| Formula | Symmetry | System | Theory | Remark | Result |
|---|---|---|---|---|---|
| Y3MnAl3Ge2 | P-62m | (10-10) surface, 11.9 Å film | PBEsol | not the ground state | vacuum work function 3.2 eV |
| tetragonal Ga5In2Sb7 | I-4m2 | boron-for-gallium substitution (site 2 of 3), 1 in 10 | HSE06 | - | calculated largest Eg near the Fermi energy 0.502 eV; calculated energy gap between occupied and unoccupied states 0.502 eV |
| L12 Ni3Sn | Pm-3m | Pb substituting for Sn, 1 in 8 | LAK | - | DOS near EF (about ±0.4 eV) 0.754 states/eV per atom |
| monoclinic Mo7N8Ta | Cm | neutral vacant molybdenum site (site 3 of 5), 32-atom cell | PBEsol | - | average nearest-neighbor outward relaxation at the defect site 0.001 Å; max. displacement of host atoms 0.132 Å |
| Ti2AgAu3 | Imma | - | AM05 | - | DOS near EF (about ±0.4 eV) 0.506 states/eV per atom |
| hexagonal SeSnTeZn | P6_3mc | 2D slab, 1 layer | LDA | doubtful | ionization energy 6.3 eV |
| tetragonal Au8Co | I4/mmm | (100) slab, 8.7 Å film | r2SCAN | not the ground state; doubtful: the cells may be in different spin or electronic states, so their differences needn't come from the stated change | DOS near EF (about ±0.2 eV) 0.332 states/eV per atom; spin polarisation in the vicinity of the Fermi level -9.81 %; largest local spin magnetic moment μ_spin 2.084 μB |
| tetragonal AlMoN2Ta2 | P4/nmm | gallium-for-aluminum substitution, 1 in 8 | PBEsol | - | DOS near EF (about ±0.4 eV) 0.314 states/eV per atom |
| cubic CrFeSiV | F-43m | - | PBEsol | - | volume per atom 11 Å3/atom |
| ScNi2Si | P63/mmc | neutral Si-on-Ni antisite, 32-atom cell, from the pure elements | HSE06 | doubtful: it includes the strain energy of another functional's geometry | formation energy 0.2 eV |
| LiUN2 | I41/amd | (001) surface, 8.3 Å film | PBEsol+SOC | doubtful | DOS near EF (about ±0.2 eV) 1.282 states/eV per atom; largest local spin magnetic moment μ_spin 0.690 μB; maximum absolute site-resolved orbital moment m_orb 0.645 μB |
| orthorhombic AlB3CaO7 | Cmme | cadmium-for-aluminum substitution, 1 in 4 | r2SCAN | - | substitution energy 7.7 eV |
| B3N2P | C222 | neutral P-on-B antisite (next to 3 N and 1 P), 24-atom cell, from the pure elements | PET-MAD-S 1.6+D3(BJ) (machine-learned potential) | - | formation energy 3.8 eV |
| NTi2Zn | - | (10-10)-cut slab, about 13 Å thick, with Cr for the outermost Ti | PBEsol | - | DOS near EF (about ±0.2 eV) 0.569 states/eV per atom; spin polarisation in the vicinity of the Fermi level -3.91 %; largest local spin magnetic moment μ_spin 2.166 μB |
| NaLiZnTe2 | P3m1 | (11-20) surface, 13.3 Å film | LDA | doubtful: it includes the strain energy of another functional's geometry | surface energy σ 0.3 J m-2 |
| trigonal Ga2GeRh2 | P-3m1 | - | HSE06 | - | DOS near EF (about ±0.2 eV) 0.351 states/eV per atom |